First-principles data

- MgSc2HfO6 (R3): SevenNet-0 (machine-learned potential) lowest optical phonon frequency at Γ (imaginary shown as negative) 159.4 cm⁻¹
- GaInZn2 (P4/mmm): r²SCAN+rVV10 (remark: doubtful) average vF 11.63 10⁵ m/s